DFT results

Sc3HfAg4 in P4/mmm was studied in GGA-PBEsol, where its E_f equals -0.21 eV per atom.

AuPAs in P213 was studied in r²SCAN, where its E_f equals 0.02 eV per atom.